DFT results

According to PBEsol+U, KLaTi2O6 (P4/mmm) has a calculated smallest direct gap of 2.582 eV. According to HSE06, half-Heusler TiIrAs (F-43m) has a calculated smallest direct gap of 1.563 eV. According to PBEsol, trigonal NaCaLaBr6 (P3, trigonal) (-1.5% biaxial strain in the (11-20) plane) has a calculated smallest direct gap of 3.258 eV. According to LDA, hexagonal Li3P has a calculated smallest direct gap of 1.994 eV. At the HSE06 level, monoclinic Ge3SiO8 (P2/m, monoclinic) shows a calculated smallest direct gap of 4.362 eV. At the r²SCAN+rVV10 level, tetragonal Ag2CdSnSe4 (I-42m, tetragonal) (remark: doubtful: the gap is so narrow that the bands may be crossed or inverted) shows a calculated smallest direct gap of 0.139 eV. According to PBE0, orthorhombic B4P3Sb (Amm2, orthorhombic) has a calculated smallest direct gap of 1.976 eV. According to HSE06, orthorhombic In3GaAs3Sb (Pmm2, orthorhombic) (on the lattice of In3GaP3Sb) has a calculated smallest direct gap of 0.511 eV.